First-principles data

Q: What does r²SCAN+rVV10 give for Cu(111) on HfO2(111) (baddeleyite structure) (remark: this method failed a lab check: a work of adhesion's change between two substrates)?
A: The work of separation is 1.00 J/m², the work of adhesion (at most twice the metal's surface energy) is 0.997 J/m² and the contact angle is 118 degrees.

Task: estimate the r²SCAN+rVV10 result for tetragonal ZrS(001) with a tetragonal Sn(101) overlayer.
Answer: work of separation 0.734 J/m², shortest distance across 3.07 Å and contact potential 1.10 eV

Q: What does r²SCAN+rVV10 give for monoclinic Zn2V2O7(110) with a rhombohedral Bi(0001) overlayer (remark: this method failed a lab check: work of separation)?
A: The work of separation is 0.407 J/m².

Task: estimate the r²SCAN+rVV10 result for P63/mmc BaAgP(10-12) on I-42m Cu2HgSiTe4(110), fit 2.
Answer: work of separation 1.11 J/m², shortest distance across 2.20 Å and interface dipole -2.03 eV